Simulation summary

the reaction Ti(CH2)(CH3)Cp2* → Ti(CH3)Cp2* + CH2* on Si/Ti-terminated Ti5Si3(0001) was studied in harmonic transition-state theory on r2SCAN+rVV10//rev-vdW-DF2 (remark: the same calculation in rev-vdW-DF2 missed its lab check on barriers; run without spin, with rev-vdW-DF2's change with spin added; the program warned about an electronic state; an adsorbate's ring lies on the surface, and has nearly left its metal; the barrier may be far too high, as the path may not begin at the reactant's lowest pose), where its 300 °C reverse rate constant per site at unit coverages, log10(k/s⁻¹) equals -14.6. Within harmonic transition-state theory on optB88-vdW//rev-vdW-DF2, the reaction Me-amd* → CH3NC(CH3)NCH2* + H* on Ru(10-15) precovered with 23.6 B per nm² (1.35 nm² cell, Me-amd: N,N'-dimethylacetamidinate) (remark: the same calculation in rev-vdW-DF2 missed its lab check on clean surfaces' barriers; the surface itself rearranges; the barrier may be far too high, as the path may not begin at the reactant's lowest pose; the search may have missed a lower arrangement of the layer; the barrier may be too low, as DFT didn't follow the whole path) is found to have a 300 °C reverse rate constant per site at unit coverages, log10(k/s⁻¹) of -5.7. the decomposition of CHC* to C2* + H* on the Al/Rh termination of RhAl(110) in the presence of preadsorbed aluminum (15.8 atoms/nm²) (periodic surface cell of 1.01 square nanometres) was studied in harmonic transition-state theory on RPBE//rev-vdW-DF2 (remark: the surface itself rearranges), where its 300 °C reverse rate constant per site at unit coverages, log10(k/s⁻¹) equals 2.8. the reaction SiH2Cl2* → SiHCl2* + H* on Ru/Si-terminated CsCl-type RuSi(110) precovered with 2.1 tmm per nm² (0.97 nm² cell, tmm: trimethylenemethane) was studied in harmonic transition-state theory on RPBE//rev-vdW-DF2 (remark: the surface itself rearranges; the layer rearranges into a higher form than its reference, and a lower one may exist), where its 300 °C reverse rate constant per site at unit coverages, log10(k/s⁻¹) equals 4.9 and its log10(s_r) at 300 °C, with s_r the reactive sticking coefficient without blocking by the layer equals -6.0. Within harmonic transition-state theory on r2SCAN+rVV10//rev-vdW-DF2, the SiH₃CH₃* → SiH₂CH₃* + H* step on a CoSi(100) slab with Co/Si termination and 3.2 Me-amd per nm² already adsorbed (1.56 nm² cell, Me-amd: N,N'-dimethylacetamidinate) (remark: the same calculation in rev-vdW-DF2 missed its lab check on clean surfaces' barriers; the layer rearranges into a lower form than its reference; the layer has a lower arrangement that the search missed; the slab's lower magnetic state isn't used) is found to have a 300 °C reverse rate constant per site at unit coverages, log10(k/s⁻¹) of 5.8. Within harmonic transition-state theory on rev-vdW-DF2, the reaction Mo(OH)Cl4* + H* → MoCl4* + H2O* on Si-terminated Mo5Si3(110) (remark: this method missed its lab check on barriers; a bond is so stretched that an adsorbate may be little more than its pieces; the barrier may be far too high, as the path may not begin at the reactant's lowest pose; only an estimate, as no saddle converged; further bonds break past the saddle) is found to have a 300 °C reverse rate constant per site at unit coverages, log10(k/s⁻¹) of 4.0. the reaction SiH3CH3* → SiH2CH3* + H* on Si-terminated Mo3Si(110) precovered with 5.9 I per nm² (1.35 nm² cell) was studied in harmonic transition-state theory on RPBE//rev-vdW-DF2 (remark: the layer rearranges into a higher form than its reference, and a lower one may exist; getting through the layer probably has a higher barrier), where its 300 °C reverse rate constant per site at unit coverages, log10(k/s⁻¹) equals 11.4 and its log10(s_r) at 300 °C, with s_r the reactive sticking coefficient without blocking by the layer equals -15.1. the reaction SiH3Cl* → SiH3* + Cl* on Si-terminated MnP-type RhSi(011) (axes b < a < c) precovered with 4.4 PF3 per nm² (periodic surface cell of 1.58 square nanometres) was studied in harmonic transition-state theory on RPBE//rev-vdW-DF2, where its 300 °C reverse rate constant per site at unit coverages, log10(k/s⁻¹) equals -3.2 and its log10(s_r) at 300 °C, with s_r the reactive sticking coefficient without blocking by the layer equals -26.6. Within harmonic transition-state theory on RPBE//rev-vdW-DF2, the reaction Rh(cyclo[CH2CH2CHCHCH2CHCHCH])(Cp)* → Rh(Cp)* + cyclo[CH2CH2CHCHCH2CHCHCH]* on Rh(100) (remark: close to its periodic image, so may depend on the cell's size; DFT didn't follow the whole path; an earlier saddle may be higher) is found to have a 300 °C reverse rate constant per site at unit coverages, log10(k/s⁻¹) of -4.6. the dissociation of adsorbed SiH₃F into adsorbed SiH₃ and F on Ni/Si-terminated NiSi(010) (b < a < c setting) was studied in harmonic transition-state theory on rev-vdW-DF2 (remark: this method missed its lab check on barriers; a pose with a barely broken bond is lower), where its 300 °C reverse rate constant per site at unit coverages, log10(k/s⁻¹) equals 3.2. ring ligand detachment from adsorbed Ru(cyclo[CCHCHCHCH]) to form Ru* and cyclo[CCHCHCHCH]* on the mixed Al–Ru termination of RuAl(110) was studied in harmonic transition-state theory on RPBE//rev-vdW-DF2 (remark: no saddle, and the path may rise further), where its 300 °C reverse rate constant per site at unit coverages, log10(k/s⁻¹) equals 6.0. Within harmonic transition-state theory on RPBE//rev-vdW-DF2, the elementary step SiHCl₃(ads) → SiHCl₂(ads) + Cl(ads) on PF₃-precovered (2.9 nm⁻²) δ-Ni₂Si(100) with Ni termination, indexed in the b < a < c setting (periodic surface cell of 1.05 square nanometres) (remark: the layer rearranges into a higher form than its reference, and a lower one may exist) is found to have a 300 °C reverse rate constant per site at unit coverages, log10(k/s⁻¹) of 3.0 and a log10(s_r) at 300 °C, with s_r the reactive sticking coefficient without blocking by the layer of -10.7. Within harmonic transition-state theory on rev-vdW-DF2, the loss of one O atom from adsorbed MoOCl₄ to the Mo(321) surface, leaving MoCl₄* and O*, at a chlorine precoverage of 7.2 atoms per nm² (periodic surface cell of 1.11 square nanometres) (remark: this method missed its lab check on clean surfaces' barriers; the layer rearranges into a higher form than its reference, and a lower one may exist; an adsorbed state may be short-lived; it may split as it lands; further bonds break past the saddle) is found to have a 300 °C reverse rate constant per site at unit coverages, log10(k/s⁻¹) of -0.8. Mo(NH₃)I₂* decomposition to Mo(NH₂)I₂* + H* over Mo/N-terminated β-Mo₂N(001) was studied in harmonic transition-state theory on rev-vdW-DF2 (remark: this method missed its lab check on barriers; the program warned about an electronic state; the barrier may be too low, as DFT didn't follow the whole path), where its 300 °C reverse rate constant per site at unit coverages, log10(k/s⁻¹) equals -1.7. Within harmonic transition-state theory on RPBE//rev-vdW-DF2, the reaction W(C6H6)2* + O* → W(C6H6)* + cyclo[CH(O)CHCHCHCHCH]* on W(110) (remark: an adsorbate's ring lies on the surface, and has nearly left its metal; only an estimate, as no saddle converged) is found to have a 300 °C reverse rate constant per site at unit coverages, log10(k/s⁻¹) of -17.1. I loss from SiH₂I₂* to give SiH₂I* and I* on the Si-terminated (112) facet of tetragonal-phase MoSi₂ already carrying 8.1 Cl adatoms per nm² (periodic surface cell of 1.24 square nanometres) was studied in harmonic transition-state theory on r2SCAN+rVV10//rev-vdW-DF2 (remark: the same calculation in rev-vdW-DF2 missed its lab check on clean surfaces' barriers; the surface itself rearranges; the layer rearranges into a higher form than its reference, and a lower one may exist; the layer rearranges into a lower form than its reference; the layer has a lower arrangement that the search missed; may include a further rebuilding of the surface; the barrier may be too low, as DFT didn't follow the whole path), where its 300 °C reverse rate constant per site at unit coverages, log10(k/s⁻¹) equals 2.1. the conversion of adsorbed CpIr(cod) into adsorbed CpIr(cyclo[CCH₂CH₂CHCHCH₂CH₂CH]) plus adsorbed H on iridium (211) (cod: 1,5-cyclooctadiene) was studied in harmonic transition-state theory on RPBE//rev-vdW-DF2 (remark: the barrier may be far too high, as the path may not begin at the reactant's lowest pose), where its 300 °C reverse rate constant per site at unit coverages, log10(k/s⁻¹) equals -6.1 and its log10 of the reaction probability per incident gas molecule at 300 °C equals -4.1. the elementary step SiH₃SiH₂(ad) → SiH₃(ad) + SiH₂(ad) on HfSi(210) terminated by Si atoms (axis order b < c < a) was studied in harmonic transition-state theory on RPBE//rev-vdW-DF2, where its 300 °C reverse rate constant per site at unit coverages, log10(k/s⁻¹) equals 8.2. Al(dmap)I2* → AlI₂* + dmap* on the Al-terminated NiAl(100) surface (dmap: 1-dimethylamino-2-propoxide) was studied in harmonic transition-state theory on rev-vdW-DF2 (remark: this method missed its lab check on barriers; an adsorbate has partly split; close to its periodic image, so may depend on the cell's size), where its 300 °C reverse rate constant per site at unit coverages, log10(k/s⁻¹) equals 6.6. adsorbed CH₃CHCHC(CH₃)O → adsorbed CH₃CCHC(CH₃)O + adsorbed H on θ-CuAl₂(101) with Al/Cu termination was studied in harmonic transition-state theory on optB88-vdW//rev-vdW-DF2 (remark: the same calculation in rev-vdW-DF2 missed its lab check on barriers; the surface itself rearranges), where its 300 °C reverse rate constant per site at unit coverages, log10(k/s⁻¹) equals 8.0. Within harmonic transition-state theory on RPBE//rev-vdW-DF2, the reaction Al(C2H5)* + H* → Al* + C2H6* on Al/Cu-terminated η2-CuAl(001) (axes b < c < a) is found to have a 300 °C reverse rate constant per site at unit coverages, log10(k/s⁻¹) of -0.5. the reaction IrF* → Ir* + F* on Al/Ir-terminated IrAl(110) precovered with 15.6 Al per nm² (1.02 nm² cell) was studied in harmonic transition-state theory on rev-vdW-DF2 (remark: this method missed its lab check on clean surfaces' barriers; the surface itself rearranges; no saddle, as the path falls straight to the products), where its 300 °C reverse rate constant per site at unit coverages, log10(k/s⁻¹) equals 3.9. the SiCl₂I(a) → SiClI(a) + Cl(a) step on the C49-TiSi₂(021) slab terminated by Si (bulk cell with a < c < b) was studied in harmonic transition-state theory on r2SCAN+rVV10//rev-vdW-DF2 (remark: the same calculation in rev-vdW-DF2 missed its lab check on barriers; the surface itself rearranges; further bonds break past the saddle), where its 300 °C reverse rate constant per site at unit coverages, log10(k/s⁻¹) equals 6.1. Within harmonic transition-state theory on optB88-vdW//rev-vdW-DF2, the loss of one Br atom from adsorbed CH₃Br to the Hf/N-terminated HfN(100) surface, leaving CH₃* and Br* (remark: the same calculation in rev-vdW-DF2 missed its lab check on barriers; no saddle, as the path falls straight to the products; a reactant or product has no intact minimum) is found to have a 300 °C reverse rate constant per site at unit coverages, log10(k/s⁻¹) of -11.0.